Computed values

Q: What does PBE give for Nb₅Co₄P₄ (I4/m)?
A: The mean atomic volume is 13.4 Å³ per atom.